Crystal; Space group; Case; Method; Remark; E_f [eV]
Ca2AlGeP; P21/m; neutral Ge vacancy, 30-atom cell, from the pure elements; HSE06; doubtful: it includes the strain energy of another functional's geometry; 2.52
AsGa5InSb5; P2, No. 3; As_Sb[0] defect (site 2 of 3), relative to the pure elements, supercell of 24 atoms; OFR2; doubtful: it includes the strain energy of another functional's geometry; -0.12
Mg2Pt6B; Fm-3m; neutral Mg-on-Pt antisite, 36-atom cell, from the pure elements; PBEsol; -; -0.76
InOY3; P63/mmc, No. 194; V_In[0] defect, relative to the pure elements, supercell of 30 atoms; LDA; doubtful: it includes the strain energy of another functional's geometry; 4.20
BaHLiO; P4/nmm, No. 129; V_Ba[0] defect, relative to the pure elements, supercell of 32 atoms; MACE-MPA-0 (machine-learned potential); -; 2.67
AgGa2La2; C2/m, No. 12; V_La[0] defect (11-fold site), relative to the pure elements, supercell of 30 atoms; optB88-vdW; doubtful: it includes the strain energy of another functional's geometry; 2.73
Pd4Sb4Sr3; Pmmm, No. 47; Sr_Sb[0] defect (3-fold site), relative to the pure elements, supercell of 33 atoms; AM05; doubtful: it includes the strain energy of another functional's geometry; 1.40
Au12InMg3; P4/mmm, No. 123; Au_i[0] defect, relative to the pure elements, supercell of 32 atoms; SG4; doubtful: it includes the strain energy of another functional's geometry; 2.24